Q: What does r2SCAN give for D022 Ni3V (applied [100]–[001] shear of +1.12%)?
A: The mean density of states in a window of roughly ±0.2 eV centred on EF is 0.616 states/eV per atom, the mean Fermi speed is 2.906 10⁵ m/s, the energy relative to the unstrained structure is 0.644 meV atom⁻¹ and the shear stress τ is 1.696 GPa.